Computed values

Task: estimate the derived from G0W0 with the Bethe-Salpeter equation (from r2SCAN) result for ordered Ba₀.₂₅Sr₀.₇₅O [Pm-3m].
Answer: calculated absolute difference between the optical band gap and 3.1 eV 1.08 eV